First-principles data

compound	symmetry	case	theory	E_vac − E_F [eV]
Sc2Pd2Sn	P4/mbm	(100) surface, 11.2 Å film	rev-vdW-DF2	3.66